First-principles data

V4C3As in P63/mmc by r2SCAN -> formation enthalpy -0.55 eV per atom
Fe4Hf2ScSi4 in C2/m, #12 by r2SCAN -> formation enthalpy -0.60 eV per atom
Li4SnGeO6 in C2 by r2SCAN -> formation enthalpy -2.09 eV per atom
IrRb4O6 in R-3c, #167 by r2SCAN -> formation enthalpy -1.25 eV per atom